With vdW-DF-cx, we obtain for a neutral missing Cl atom in K2PtCl6-type Rb₂WCl₆ (relative to the pure elements, supercell of 36 atoms) (remark: doubtful: it includes the strain energy of another functional's geometry) a formation energy of 3.75 eV.
With vdW-DF-cx, we obtain for a (110)-oriented surface of B2 NiMn (6.2 Å thick film) a net magnetization of 2.13 μB/atom.
With HSE06@PBE, we obtain for a (100)-oriented surface of monoclinic ordered Ge₀.₅Si₀.₅O₂ [P2₁] (13.2 Å thick film) a calculated minimum vertical band gap of 2.853 eV.
Calculations on Re-site vanadium in cubic MgTaReZn [F-43m] (1 out of 8) with PBEsol yield a substitution energy E_sub of 1.10 eV.
With SevenNet-0+D3(BJ) (machine-learned potential), we obtain for Ga-site Zn (site 2 of 4) in trigonal ordered GaTe₀.₂₅Se₀.₇₅ [P3m1] (1 out of 16) a substitution energy E_sub of 0.55 eV.
With PET-MAD-S 1.6 (machine-learned potential), we obtain for L12 Ag₃In an enthalpy of formation of -0.03 eV per atom.
Calculations on a (100)-oriented surface of tetragonal Li₃PS₄ (lithium orthothiophosphate) [I-42m] (5.6 Å thick film) with LDA (remark: doubtful: it includes the strain energy of another functional's geometry) yield an E_surf of 0.59 J/m^2.
Calculations on Al-site Ge (site 3 of 4) in orthorhombic InAl₄P₃As₂ [Imm2] (1 out of 12) with PBEsol yield a substitution energy E_sub of 1.81 eV.
Calculations on monoclinic Fe₂Ni₃Al₅ [C2/m] with PET-OMat-S (machine-learned potential) yield an enthalpy of formation of -0.53 eV per atom.
With PBE, we obtain for a (11-20)-oriented surface of rhombohedral ordered SnSe₀.₅Te₀.₅ [R-3m] (4.3 Å thick film) a calculated minimum vertical band gap of 1.110 eV.
Calculations on Mo-site Bi in triclinic ordered W₀.₅Mo₀.₅Se₂ [P-1] (1 out of 4) with r²SCAN+rVV10 yield a maximum atom-resolved spin moment of 0.383 μB.
Calculations on a (001) film of MoSi₂ (molybdenum disilicide) (thickness ≈ 8 Å) with rev-vdW-DF2 yield an E_vac − EF of 4.64 eV.
With PBEsol, we obtain for a (001)-oriented surface of orthorhombic GaAl₂As₃ [Immm] (16.8 Å thick film) a mean nearest-neighbour distance of 2.577 Å, a slab thickness between the outermost nuclei of 15.27 Å and a minimum atomic pair distance r_min of 2.509 Å.
With PET-MAD-S 1.6 (machine-learned potential), we obtain for orthorhombic PbCd₄Se₅ [Imm2] a mean atomic volume of 30.8 Å3/atom.
With revPBE, we obtain for the (11-20) surface of In3AsSb2 [P3m1] (9.0 Å film) (remark: doubtful: it includes the strain energy of another functional's geometry) an E_surf of 0.29 J/m^2.
Calculations on a sheet of rhombohedral SnHgSeTe [R3m] (2L) with LDA (remark: doubtful) yield an E_vac − EF of 4.59 eV.